DFT results

With HSE06 on r2SCAN geometries, we obtain for an O atom (neighbours Zn at 1.95 Å (which has 4 O), Zn at 1.99 Å (4 O), In at 2.14 Å (5 O), In at 2.52 Å (6 O); 3.9 Å from the defect) at an O vacancy (charge +2; the missing O was bonded to 4 In; nearest metals In at 2.3 Å, In at 2.4 Å, In at 2.5 Å, In at 2.8 Å and Zn at 3.4 Å) in amorphous indium zinc oxide with an atomic In:Zn ratio of 2:1 (remark: such values missed their lab check; a learned potential made the glass; the sign means little, as η is near 1) a nuclear quadrupole coupling constant C_Q of ¹⁷O of 1.49 MHz and a quadrupole asymmetry parameter η of 0.92.
With HSE06 on r2SCAN geometries, we obtain for an O atom (bonded to 3 Ga; 2.96 Å from the defect) at an O vacancy (charge 0; the missing O was bonded to 1 In and 2 Ga; nearest metals Ga at 1.3 Å, Ga at 1.4 Å, In at 2.6 Å, Ga at 3.3 Å and In at 3.7 Å) in amorphous indium gallium oxide with an atomic In:Ga ratio of 1:5 (remark: such values missed their lab check; a learned potential made the glass) a nuclear quadrupole coupling constant C_Q of ¹⁷O of 5.80 MHz.
Calculations on an O atom (bonded to 2 In and 1 Zn at 1.96 to 2.07 Å) in In-Ga-Zn oxide (amorphous, 1:1:2 metal atomic ratio) (defect-free, quenched sample 8) with DFT-r2SCAN (remark: such values missed their lab check; a learned potential made the glass) yield a nuclear quadrupole coupling constant C_Q of ¹⁷O of 3.80 MHz and a quadrupole asymmetry parameter η of 0.28.
Calculations on an O atom (bonded to 1 In, 1 Ga and 2 Zn; 3.35 Å from the defect) at an O vacancy with one H 2.4 Å away (charge -1; as H on metal; the missing O was bonded to 2 In, 1 Ga and 1 Zn; the metals nearest to the vacant site are In at 1.7 Å, Ga at 1.9 Å, Zn at 2.3 Å, In at 2.6 Å and Zn at 3.4 Å) in In-Ga-Zn oxide (amorphous, 1:3:6 metal atomic ratio) with LAK on r2SCAN geometries (remark: such values missed their lab check; a learned potential made the glass; it may ionize in a larger cell; metals trap two of the electrons, and in HSE06 such forms are almost never as stable as charge +1; the sign means little, as η is near 1) yield a nuclear quadrupole coupling constant C_Q of ¹⁷O of -1.77 MHz.
With DFT-r2SCAN, we obtain for an O atom (bonded to 1 In, 1 Ga and 2 Zn; 3.56 Å from the defect) at interstitial H (charge -1; as H on metal; nearest metals Zn at 1.6 Å, In at 2.3 Å, In at 2.6 Å, Zn at 3.7 Å and Ga at 3.7 Å) in In-Ga-Zn oxide (amorphous, 3:1:1 metal atomic ratio) (remark: such values missed their lab check; a learned potential made the glass; usually not the lowest form at this charge; includes a lasting rearrangement of the glass) a nuclear quadrupole coupling constant C_Q of ¹⁷O of -2.90 MHz and a quadrupole asymmetry parameter η of 0.59.
With DFT-r2SCAN, we obtain for an O atom (bonded to 1 In and 2 Zn; 2.63 Å from the defect) at an O vacancy (charge +2; the missing O was bonded to 1 In and 2 Ga; nearest metals Ga at 2.4 Å, In at 2.5 Å, Ga at 2.5 Å, Zn at 2.9 Å and Zn at 3.3 Å) in In-Ga-Zn oxide (amorphous, 1:3:2 metal atomic ratio) (remark: such values missed their lab check; a learned potential made the glass) a nuclear quadrupole coupling constant C_Q of ¹⁷O of 4.66 MHz and a quadrupole asymmetry parameter η of 0.15.
Calculations on an O atom (bonded to 2 Ga and 1 Zn at 1.84 to 2.16 Å) in amorphous gallium zinc oxide with an atomic Ga:Zn ratio of 5:1 (defect-free, quenched sample 7) with HSE06 on r2SCAN geometries (remark: such values missed their lab check; a learned potential made the glass) yield a nuclear quadrupole coupling constant C_Q of ¹⁷O of 5.85 MHz.
Calculations on an O atom (bonded to 2 In, 1 Ga and 1 Zn; 3.88 Å from the defect) at interstitial H (charge -1; as H on metal; nearest metals Zn at 1.7 Å, Zn at 1.8 Å, Ga at 3.1 Å, Zn at 3.1 Å and Ga at 3.2 Å) in In-Ga-Zn oxide (amorphous, 3:2:1 metal atomic ratio) with HSE06 on r2SCAN geometries (remark: such values missed their lab check; a learned potential made the glass; usually not the lowest form at this charge) yield a nuclear quadrupole coupling constant C_Q of ¹⁷O of -2.82 MHz.